According to r²SCAN+SOC, the point defect Ga(Ge) in hexagonal PtCa2Ge3 (P6/mmm, No. 191) (sublattice concentration 1/12) has a density of states within about 0.4 eV of the Fermi level of 0.292 states/eV per atom.
According to DFT (LDA), a neutral Mo interstitial in MoAs (P3m1) (36-atom cell) has a density of states within about 0.4 eV of the Fermi level of 0.526 states/eV per atom.
According to r²SCAN+SOC, the point defect W(Al)[0] (site 2 of 3) in orthorhombic Al3W (Pmm2, No. 25) (supercell size: 32 atoms) has a density of states within about 0.4 eV of the Fermi level of 0.351 states/eV per atom.
According to DFT (r2SCAN), the point defect Sn(Al) in hexagonal AlTiLa3S7 (P63, No. 173) (sublattice concentration 1/4) has a density of states within about 0.4 eV of the Fermi level of 0.211 states/eV per atom, a spin polarisation near the Fermi level of 94.57 %, a net spin moment of the cell of 9 μB and a largest spin moment on one atom of 1.432 μB.
At the MS-B86bl level, a neutral Ti-on-Sb antisite in Ti4SiC2Sb (P-6m2) (32-atom cell) shows a density of states within about 0.4 eV of the Fermi level of 0.527 states/eV per atom.
At the r²SCAN-L level, the point defect Zr(Ta) in tetragonal TaTiGe (I4/mmm, No. 139) (sublattice concentration 1/10) shows a density of states within about 0.4 eV of the Fermi level of 0.666 states/eV per atom.
According to DFT-PBEsol, the point defect Ag(i)[0] in tetragonal Ag4Au5 (I4/mmm, No. 139) (supercell size: 27 atoms) has a density of states within about 0.4 eV of the Fermi level of 0.288 states/eV per atom.
At the hybrid DFT (HSE06) level, Sc substituting for Ti in Ag2CuTiS4 (I-42m) (1 in 4) shows a density of states within about 0.4 eV of the Fermi level of 0.487 states/eV per atom.
At the r²SCAN+D3(BJ)-ATM level, a neutral Pd interstitial in Pd5Bi2 (P-1) (28-atom cell) shows a density of states within about 0.4 eV of the Fermi level of 0.479 states/eV per atom.
At the DFT-PBEsol level, rhombohedral BiBaO3 shows a density of states within about 0.4 eV of the Fermi level of 0.075 states/eV per atom.
At the hybrid DFT (HSE06) level, Ta substituting for Nb (site 2 of 2) in HfNb2Mo3N6 (P312) (1 in 6) shows a density of states within about 0.4 eV of the Fermi level of 0.302 states/eV per atom.
According to WC, tetragonal CoY2MgC (P4/mmm, No. 123) has a density of states within about 0.4 eV of the Fermi level of 0.612 states/eV per atom.